DFT results

* HfTa2NbN4 (space group P2/m): MACE-MPA-0 (machine-learned potential) (remark: without LO-TO splitting) highest optical phonon frequency at Γ 504 cm⁻¹
* Ba₂SrTi₃O₉ (space group P3m1): PBEsol0 theoretical direct band gap 4.840 eV
* LaC₂ (space group I4/mmm), with the lattice vectors of YC₂: AM05+SOC theoretical band-gap energy 0.0 eV; vs experiment: unstrained LaC2 (phase not stated): band gap 0 eV (a metal, no gap)
* CSi₉ (space group R3m): RPBE theoretical band-gap energy 0.0 eV